Q: What does PBEsol give for the (0001) surface of Au2Cu3 (space group R-3m) (10.7 Å film) (remark: doubtful)?
A: The work function is 4.78 eV.

Task: estimate the optB88-vdW result for the (100) surface of Ir3Zn7 (space group C2/m) (13.3 Å film).
Answer: work function 5.08 eV

Task: estimate the HSEsol result for Mg6In2N (111) (space group Fm-3m) (10.2 Å thick layer).
Answer: work function 3.83 eV

Task: estimate the r²SCAN result for CoGa2Al6 (001) (space group Immm) (18.7 Å thick layer).
Answer: work function 4.53 eV